Computed values

At the MACE-MPA-0 (machine-learned potential) level, orthorhombic SrCa3Pd4P4 (space group Pmm2) (remark: doubtful: the cell and its end members may not have kept one structure) shows an enthalpy of mixing ΔH_mix from the Pmc21 end members CaPdP and SrPdP of -8.066 meV per atom.